Computed values

According to ωB97M-V//r2SCAN+rVV10, the reaction RuEt(CO)2* + H2 → RuH(CO)2* + C2H6 on methylated amorphous SiO2 (a model of SiOCH), with 2.8 Si-CH3 and 1.4 OH per nm², carrying the product of O-H* + RuCpEt(CO)2 → O-RuEt(CO)2* + CpH (supercell area of 1.45 nm²) (remark: not checked against measurements; one patch of a glass that a learned potential made; the slab may have a lower form) has a transition-state energy (relative to the separated reactants) of -0.23 eV, a reaction energy (from the separated reactants to the adsorbed products) of -1.20 eV, a reaction energy (from the separated reactants to the separated products) of -0.80 eV and a desorption energy of the gaseous product of 0.39 eV.